Simulation summary

r2SCAN gives V6Ga5 (space group P6_3/mmc, #194) a density of electronic states at ε_F of 0.52 per eV per atom.

r2SCAN predicts that Sr2NiGe3 (space group Fmmm, #69) has a Bader volume averaged over Sr sites of 19.7 Å^3, a Bader volume averaged over Ni sites of 20.5 Å^3 and a Bader volume averaged over Ge sites of 27.1 Å^3.

r2SCAN gives Sr2GaSnS5 (space group Cmc21) a mean atoms-in-molecules (AIM) charge on Sr of 1.55 e, a mean atoms-in-molecules (AIM) charge on Ga of 1.28 e, a mean atoms-in-molecules (AIM) charge on Sn of 1.33 e and a mean atoms-in-molecules (AIM) charge on S of -1.14 e.

r2SCAN gives Ca5Zn4Ge (space group P4/mmm, #123) an average volume per atom of 24.2 Å3/atom.

r2SCAN with spin–orbit coupling gives Li2Ti2CoIrSi2 (space group P-4m2) a r2SCAN E_g w/ SOC of 1.25 eV.

r2SCAN with spin–orbit coupling gives Hf4Fe3Pd (space group Pmmm, #47) a magnetic anisotropy energy density of 1.49 MJ/m³, a MCA energy of 0.41 meV per magnetic atom and a spin magnetization μ₀M of 0.18 T.

r2SCAN gives Zn5Al2S8 (space group I-4m2, #119) an in-plane (ab) electron effective mass of 0.24 m_0 and an electron effective mass along the c axis of 0.27 m_0.

r2SCAN gives Zr4NbZn3 (space group P4/mmm, #123) a bulk modulus B_0 of 112 GPa.

r2SCAN+U+rVV10 gives RbLiFe2Br8 (space group C2/m, #12) a principal EFG component V_zz at the Rb site of -3.72 ×10²¹ V/m², a η_Q(Rb) of 0.70, a Rb quadrupolar coupling constant C_Q (absolute value) of 12.0 MHz, a maximum rubidium nuclear quadrupole resonance (NQR) frequency of 6.47 MHz, a principal EFG component V_zz at the Li site of 0.032 ×10²¹ V/m² and a η_Q(Li) of 0.81.

HSE06 gives CsAgAlF6 (space group Pnma) a calculated E_g of 2.72 eV.

r2SCAN gives hexagonal BaVSe3 (space group P6_3/mmc, #194) a plasma energy ħω_p of 1.65 eV, a Fermi velocity v_F (rms) of 2.24 ×10⁵ m/s, a ρ_0 × λ of 46.9 ×10⁻¹⁶ Ω m², a minimum plasma frequency of 1.64 eV, a max. plasma freq. of 1.69 eV and a resistivity × MFP along the best axis of 37.4 ×10⁻¹⁶ Ω m².

r2SCAN gives Ba2Pt6GaAl (space group R-3m, #166) a Ba-5d N(E_F) per eV per Ba atom of 0.11, a Pt-5d N(E_F) per eV per Pt atom of 0.15, a Ga-4s N(E_F) per eV per Ga atom of 0.004, a Ga-4p N(E_F) per eV per Ga atom of 0.17 and an Al-3p N(E_F) per eV per Al atom of 0.093.

r2SCAN gives La2Pt3Al4Sn (space group P-4m2, #115) a mean atoms-in-molecules (AIM) charge on La of 1.57 e, a mean atoms-in-molecules (AIM) charge on Pt of -2.91 e, a mean atoms-in-molecules (AIM) charge on Al of 1.64 e and a mean atoms-in-molecules (AIM) charge on Sn of -0.97 e.

r2SCAN predicts that YbAlB4 (space group Pbam) has a density of electronic states at ε_F of 0.31 per eV per atom.

r2SCAN gives δ-AuSn (space group P63/mmc) an Au-5d N(E_F) per eV per Au atom of 0.084, a Sn-5s N(E_F) per eV per Sn atom of 0.088 and a Sn-5p N(E_F) per eV per Sn atom of 0.40.

r2SCAN+rVV10 gives BP4S3Br3 (space group P2_1/m, #11) a Bader volume averaged over B sites of 4.5 Å^3, a Bader volume averaged over P sites of 20.6 Å^3, a Bader volume averaged over S sites of 27.9 Å^3 and a Bader volume averaged over Br sites of 35.3 Å^3.